First-principles data

- ordered Si0.5Ge0.25Sn0.25 (space group P-4m2), -2% uniaxial strain along [001]: r2SCAN meta-GGA (remark: without LO-TO splitting) ω_max(Γ) 385 cm-1
- Ca2Cd3As3 (space group P4mm): DFT-LDA (remark: doubtful: it includes the strain energy of another functional's geometry) heat of formation -0.46 eV/atom
- ordered Cd0.5Zn0.5O (space group P3m1), +1.5% biaxial strain in the (0001) plane: MACE-MPA-0 (machine-learned potential) (remark: without LO-TO splitting) ω_max(Γ) 498 cm-1
- ordered LiTa0.5Nb0.5O3 (space group R-3): DFT-LDA a-axis lattice constant 5.101 Å, c 13.64 Å, crystal density 6.218 g/cm3, avg. NN distance rNN 1.952 Å, minimum first-shell distance around Nb 1.968 Å, maximum first-shell bond length around niobium 1.968 Å